First-principles data

Crystal; Space group; Case; Functional; Remark; Result
MnNi2Al3; #123; (100)-oriented surface, half a plane of Al termination above MnNi2; DFT (r2SCAN); -; work function 4.06 eV
SbAs3Se6; #11; Sn substitutional on Sb; r2SCAN+rVV10 with HSE06 band edges; -; "transition level above valence band (0/-1) 0.00 eV; transition level below conduction band (0/-1) 0.94 eV"
Ir0.375Ti0.625O2; #61; random mixed crystal; DFT (r2SCAN); -; volume 10.9 Å³ per atom
Ba3V2O7; I4/mmm; O migration by the vacancy mechanism, charge: -2, path: the easiest; r2SCAN+U on a learned potential's paths; -; migration barrier 0.82 eV
Ba3Y2WO9; #164; (10-11)-oriented surface, BaO termination above Y, from the bulk band edges; DFT (r2SCAN); -; electron affinity 2.10 eV
C26H28CdN4O8; #2; (10-1)-oriented surface, H (out of HO) termination above H (out of CH3), C, CH, C (out of CH), H (out of CH), C, CH2 (out of CH3), O, H, CH, O (out of HO) and CH4N, from the bulk band edges; r2SCAN+rVV10; -; ionization potential 5.51 eV
CaAl2Se2S2; Cccm; (113) surface, ending in CaAl2 over S; DFT (r2SCAN); -; "outer atoms move out from slab middle (Al) -0.67 Å; outer atoms move out from slab middle (Ca) -0.54 Å"
PdSO4 (palladium sulfate); #15; N substitutional on O, 8f (0.17, 0.06, 0.79); r2SCAN with HSE06 band edges; -; emission width at 300 K (hole capture at charge -1) 0.49 eV
beta-Ge3N4; P63/m; N on Ge's site; DD-RSH-CAM; -; "transition level above valence band (+1/0) 1.21 eV; transition level below conduction band (+1/0) 3.21 eV; transition level above valence band (0/-1) 2.52 eV; transition level below conduction band (0/-1) 1.91 eV; transition level above valence band (-1/-2) 3.01 eV; transition level below conduction band (-1/-2) 1.42 eV"
Sr2GaTaO6 (strontium gallium tantalate); #87; antisite Ga on the Ta sublattice; r2SCAN with HSE06 band edges; further charges may be stable; emission width at 300 K (electron capture at charge -1) 0.62 eV
kesterite Ag2ZnSiSe4; -; Sm substitutional on Ag, Wyckoff 2c, x = 0, y = 0.5, z = 0.25; hybrid DFT (HSE06); "further charges may be stable; 4f levels left out"; "transition level above valence band (+2/+1) 1.54 eV; transition level below conduction band (+2/+1) 0.43 eV"
ZnAlPSe; #160; Li substitutional on Zn, at the allowed chemical potentials that minimize its formation energy; r2SCAN with HSE06 band edges; further charges may be stable; "formation energy with Fermi level at valence band top (charge 0) 1.33 eV; formation energy with Fermi level at valence band top (charge -1) 1.95 eV"
Ag7PS6; #198; Cd substitutional on Ag, on the 12b lattice site at 0.02, 0.35, 0.32; DD-RSH-CAM; -; "transition level above valence band (+1/0) 2.26 eV; transition level below conduction band (+1/0) 0.01 eV"
4H-tin disulfide; #186; Eu substitutional on Sn, at the allowed chemical potentials that minimize its formation energy; r2SCAN+rVV10 with HSE06 band edges; -; "formation energy with Fermi level at valence band top (charge +1) 2.00 eV; formation energy with Fermi level at valence band top (charge 0) 2.35 eV; formation energy with Fermi level at valence band top (charge -1) 3.23 eV; formation energy with Fermi level at valence band top (charge -2) 5.46 eV"
Hf4TaC5; #166; (0001)-oriented surface, half a plane of Ta termination above C; DFT (r2SCAN); -; tensile surface stress averaged over directions -2.9 N/m
Ba6Ga5N; #167; (10-11)-oriented surface, Ga termination above Ga, Ba, BaGa (out of Ba2Ga) and Ba and, on the other side, Ba (out of Ba2Ga) termination above Ba and N; DFT (r2SCAN); -; "mean surface energy 0.63 J/m²; mean tensile surface stress averaged over directions 0.4 N/m"